Computed values

Formula	System	Method	Remark	Result
Ge in place of one Si atom 4.4 Å below the Si-terminated tetragonal WSi2(112) surface	-	BEEF-vdW on rescaled rev-vdW-DF2 geometries	the same calculation in rev-vdW-DF2 missed its lab check on pure metals	substitution energy of Ge for Si relative to bulk Ge and bulk Si 0.76 eV
substitutional Hf at the Si site 4.4 Å below the Co/Si-terminated CoSi(100) surface	-	rev-vdW-DF2	this method missed its lab check on pure metals; the clean slab may be magnetic	substitution energy of Hf for Si relative to bulk Hf and bulk Si 1.00 eV
Sn-substituted CoSi2(111) (Si-terminated, one Si → Sn, site depth 1.5 Å)	-	r2SCAN+rVV10 on rescaled rev-vdW-DF2 geometries	the same calculation in rev-vdW-DF2 missed its lab check on pure metals; the thin clean slab is slightly more stable with its upper planes slid; metastable, as the impurity lies lower away from the site	Sn-for-Si substitution energy vs. α-Sn(s) and Si(s) 1.95 eV; segregation energy relative to the equivalent site 6.1 Å below the surface (negative if this site is favored) 0.10 eV
Ni/Si-terminated NiSi(111) with one Ni atom 0.5 Å below the surface replaced by P	axes b < a < c, P relaxes off the site	rev-vdW-DF2	this method missed its lab check on pure metals	substitution energy ΔE_sub (P source: PH3 gas minus 3/2 H2, Ni sink: bulk ferromagnetic Ni) 0.34 eV; segregation energy relative to the equivalent site 4.0 Å below the surface (negative if this site is favored) -1.92 eV
substitutional Cl at a site 4.5 Å below the Ti(0001) surface	Cl relaxes off the site	rev-vdW-DF2	this method missed its lab check on pure metals; magnetic, but relaxed without spin; a whole plane shifted sideways, so it may depend on the slab's size	formation energy of substitutional Cl on the Ti site relative to HCl(g) − 1/2 H2(g) and Ti(s) 0.78 eV
single Cu-for-Ru substitution in the terminating Al/Ru plane of RuAl(110)	-	rev-vdW-DF2	this method missed its lab check on pure metals	substitution energy of Cu for Ru relative to bulk Cu and bulk Ru -0.42 eV; segregation energy relative to the equivalent site 4.2 Å below the surface (negative if this site is favored) -0.75 eV
boron replacing one molybdenum atom 1.7 Å beneath the silicon-terminated (10-11) face of hexagonal MoSi2	B relaxes off the site	rev-vdW-DF2	this method missed its lab check on pure metals	energy change on replacing one molybdenum atom with boron drawn from gaseous BH3 less 3/2 H2, the removed atom going to solid molybdenum 1.53 eV
substitutional Ta at the Ni site 0.2 Å below the Al/Ni-terminated NiAl(110) surface	-	RPBE on rescaled rev-vdW-DF2 geometries	the same calculation in rev-vdW-DF2 missed its lab check on pure metals	substitution energy of Ta for Ni relative to solid Ta and ferromagnetic bulk Ni 1.99 eV; segregation energy relative to the equivalent site 4.2 Å below the surface (negative if this site is favored) -0.46 eV
substitutional Pt at the Ir site 0.3 Å below the Al/Ir-terminated IrAl(110) surface	-	BEEF-vdW on rescaled rev-vdW-DF2 geometries	the same calculation in rev-vdW-DF2 missed its lab check on pure metals	substitution energy of Pt for Ir relative to bulk Pt and bulk Ir -0.57 eV; segregation energy relative to the equivalent site 4.4 Å below the surface (negative if this site is favored) -0.83 eV
ruthenium substituting for a single nickel atom 4.4 Å beneath the nickel-terminated (100) surface of delta-Ni2Si	axes b < a < c	r2SCAN+rVV10 on rescaled rev-vdW-DF2 geometries	the same calculation in rev-vdW-DF2 missed its lab check on pure metals; the clean slab may be magnetic	substitution energy of Ru for Ni relative to solid Ru and ferromagnetic bulk Ni 0.27 eV
Ta-doped Cu(110) (one substitutional Ta in the topmost layer)	-	BEEF-vdW on rescaled rev-vdW-DF2 geometries	the same calculation in rev-vdW-DF2 missed its lab check on pure metals	substitution energy of Ta for Cu relative to bulk Ta and bulk Cu 2.42 eV; segregation energy relative to the equivalent site 3.7 Å below the surface (negative if this site is favored) 1.15 eV
stepped Ir(211) with one top-plane Ir atom replaced by Mo	-	rev-vdW-DF2	this method missed its lab check on pure metals	substitution energy of Mo for Ir relative to bulk Mo and bulk Ir -0.57 eV; segregation energy relative to the equivalent site 4.6 Å below the surface (negative if this site is favored) 0.54 eV
Si/Ti-terminated TiSi(210) with one Si atom 3.4 Å below the surface replaced by N	axes b < c < a, N relaxes off the site	rev-vdW-DF2	this method missed its lab check on pure metals	energy change on replacing one silicon atom with nitrogen drawn from gaseous NH3 less 3/2 H2, the removed atom going to solid silicon 0.85 eV; segregation energy relative to the equivalent site 5.0 Å below the surface (negative if this site is favored) -0.36 eV
Br-doped stepped Ru(10-15) (one dopant atom on the Ru site 3.9 Å below the surface)	-	BEEF-vdW on rescaled rev-vdW-DF2 geometries	the same calculation in rev-vdW-DF2 missed its lab check on pure metals	formation energy of substitutional Br on the Ru site relative to HBr(g) − 1/2 H2(g) and Ru(s) 4.28 eV
W in place of one Mo atom in the top plane of the Mo(100) surface	-	RPBE on rescaled rev-vdW-DF2 geometries	the same calculation in rev-vdW-DF2 missed its lab check on pure metals; a whole plane shifted sideways, so it may depend on the slab's size	substitution energy of W for Mo relative to bulk W and bulk Mo 0.40 eV; segregation energy relative to the equivalent site 4.6 Å below the surface (negative if this site is favored) 0.38 eV
Mg substituting for one Ta atom at a depth of 0.8 Å in Si-terminated TaSi2(10-12)	-	BEEF-vdW on rescaled rev-vdW-DF2 geometries	the same calculation in rev-vdW-DF2 missed its lab check on pure metals	substitution energy of Mg for Ta relative to bulk Mg and bulk Ta 0.99 eV; segregation energy relative to the equivalent site 4.2 Å below the surface (negative if this site is favored) -1.92 eV